Calculated properties

Task: estimate the SOGGA result for the (110) surface of CoPtNi2Al2 (P4mm) (4.0 Å film).
Answer: mean density of states in a window of roughly ±0.2 eV centred on E_F 0.887 states/eV per atom, near-E_F spin polarization -23.45 % and largest local spin magnetic moment μ_spin 1.227 μ_B

Task: estimate the r2SCAN meta-GGA result for Ag2 Au1 Se4 Si1 (I-42m).
Answer: mean density of states in a window of roughly ±0.2 eV centred on E_F 0.654 states/eV per atom

Task: estimate the rMS-RPBEl result for an Au1 Te4 Y5(0 0 1) slab (I4/m) (film thickness 6.1 Å) (remark: doubtful).
Answer: mean density of states in a window of roughly ±0.2 eV centred on E_F 0.619 states/eV per atom

Task: estimate the WC result for an Al1 Ga1 Pt2 Sr1(1 0 0) slab (I-4m2) (film thickness 4.2 Å) (remark: doubtful).
Answer: mean density of states in a window of roughly ±0.2 eV centred on E_F 0.618 states/eV per atom

Q: What does DFT (PBEsol) give for Fe1 S2 Tl1 (C2/m) (remark: not the ground state; doubtful)?
A: The mean density of states in a window of roughly ±0.2 eV centred on E_F is 0.568 states/eV per atom.

Task: estimate the HSEsol result for the (11-20) surface of CoPdNi4 (P3m1) (5.1 Å film) (remark: doubtful: the run may have ended in a false, metastable or unconverged electronic or spin state).
Answer: mean density of states in a window of roughly ±0.2 eV centred on E_F 0.226 states/eV per atom, near-E_F spin polarization -3.66 % and largest local spin magnetic moment μ_spin 2.271 μ_B

Q: What does r2SCAN meta-GGA give for a N2 O1 Zr8(0 1 0) slab (C2/m) (film thickness 3.8 Å)?
A: The mean density of states in a window of roughly ±0.2 eV centred on E_F is 0.927 states/eV per atom.

Q: What does r2SCAN meta-GGA give for Au1 Bi1 Ni1 Sn1 (P3m1)?
A: The mean density of states in a window of roughly ±0.2 eV centred on E_F is 0.452 states/eV per atom and the Fermi-surface average of v_F is 7.697 10⁵ m/s.